Calculated properties

SrPt2SnBi (P21/m), 119Sn Mössbauer spectrum; r²SCAN+rVV10; isomer shift against CaSnO3 or SnO2 (Sn): 1.63 mm/s; quadrupole splitting (Sn): 0.58 mm/s; field gradient Vzz (Sn): -6.81 ×10²¹ V/m²; field gradient's asymmetry (Sn): 0.44
Ca3GeO4Cl2 (Pnma); r2SCAN; distance to the next valence band: 0.00 eV
C12H13N3O4 (Cc); r²SCAN+rVV10; gap slope with pressure: -87.7 meV/GPa; calculated gap slope with log volume: 1.15 eV; calculated least direct gap slope with log volume: 1.35 eV; hydrostatic bulk modulus: 13.1 GPa
HfZr3Nb8 (R3m); r2SCAN; log moment slope with log volume: 7.94; hydrostatic bulk modulus: 143 GPa
Bi6HfO8(PO4)2 (C2); r²SCAN shifted to the HSE06 gap with spin–orbit coupling; refractive index at 589 nm (at 8° from a): 2.17; refractive index at 589 nm (along b): 2.25; refractive index at 589 nm (nearly perpendicular to the ab plane): 2.29
Mg2Rh3Ir3B4 (Pm); r2SCAN; plasma frequency: 4.06 eV; rms Fermi velocity: 6.66 ×10⁵ m/s; resistivity times mean free path: 20.4 ×10⁻¹⁶ Ω m²; lowest plasma frequency: 3.75 eV; highest plasma frequency: 4.23 eV; resistivity times mean free path along best axis: 18.9 ×10⁻¹⁶ Ω m²
Na2AsS2 (C2/m); r2SCAN; wavelength (dip in reflectance): 510 nm; reflectance (dip in reflectance): 13 %
Li2PaSe3 (Immm); r²SCAN+rVV10; nearest neighbours (Li–Se): 2.80 Å; nearest neighbours (Pa–Se): 2.84 Å
PdPtTe3 (R-3); r²SCAN+rVV10; states at the Fermi level: 0.43 per eV per atom
ScMg4Rh5 (P4/mmm); r2SCAN; resistivity times mean free path along worst axis: 14.1 ×10⁻¹⁶ Ω m²
EuAu2(SO4)4 (C2/m); r2SCAN; site moments (Eu): 6.34 μB
TiCrRuGa (F-43m); r2SCAN; interband ε2 (0.5 eV): 6.1; interband ε2 (0.75 eV): 6.1; interband ε2 (1 eV): 6.6; interband ε2 (1.25 eV): 19; interband ε2 (1.5 eV): 27; interband ε2 (2 eV): 28
PdAu7 (Fm-3m); r2SCAN; mean Bader charge (Pd): 0.07 e; mean Bader charge (Au): -0.01 e
AuSbSe3 (C2/m); r²SCAN+rVV10; bulk over shear modulus: 2.03; longitudinal sound speed: 2.55 km/s; transverse sound speed: 1.39 km/s; mean sound speed: 1.55 km/s; Debye temperature: 154 K; minimum lattice thermal conductivity: 0.33 W/(m K)
La2CoZnN (P4/mmm); r2SCAN; width of hyperbolic range: 0.00 eV; mean interband ε2 from 800 to 2500 nm: 32
Ni2CoS6 (C2/m); r²SCAN+rVV10; nearest neighbours (Co–S): 2.22 Å; nearest neighbours (Ni–S): 2.23 Å
WOCl3 (tungsten oxytrichloride) (P42/mnm); r²SCAN+U+rVV10; formation energy: -1.34 eV/atom; vs experiment: WOCl3 (phase not stated): formation enthalpy -694.1 kJ/mol (single crystal)
Sr2AuZn4Ga3 (P-4m2); r2SCAN; nearest neighbours (Zn–Ga): 2.53 Å; nearest neighbours (Au–Zn): 2.60 Å; nearest neighbours (Sr–Zn): 3.36 Å
Nb4WIr5 (P4/mmm); r2SCAN; states at Fermi level with spin-orbit coupling: 0.75 per eV per atom; cohesive energy with spin-orbit coupling: 7.02 eV/atom
WMo3Te2Se6 (P-6m2); r²SCAN+rVV10; nearest neighbours (Mo–Se): 2.54 Å; nearest neighbours (W–Te): 2.70 Å
KYGeCl6 (P-31c); r²SCAN+rVV10; calculated least direct gap: 4.46 eV
InGa2PaBr8 (P2/m); HSE06; calculated least direct gap: 1.70 eV; calculated band gap with spin-orbit coupling: 1.47 eV; calculated least direct gap with spin-orbit coupling: 1.47 eV
Sc3In3ZrSe8 (R-3m); HSE06; calculated least direct gap: 0.32 eV; calculated band gap with spin-orbit coupling: 0.27 eV; calculated least direct gap with spin-orbit coupling: 0.30 eV
(NH4)2CO3·H2O (Pnma); r²SCAN+rVV10; hole mass (along b): 11 m_e; hole mass (along c): 28 m_e